When an isolated N$_{2}$ molecule on unsupported graphene perforated by a one-ring, six-atom pore is calculated with RPBE-D3(0) on r2SCAN+rVV10 geometries (remark: r2SCAN+rVV10 missed its lab check on the few such cases measured; a lower path may be missing; the gas bonds to the opening on its way, and may stay there; the molecule can also react with the sheet; partly strain, at r2SCAN+rVV10's lattice constant), the energy relative to the free gas (at the transition state for passing through) is 0.41 eV and the barrier to pass through the sheet from its physisorption well is 0.52 eV.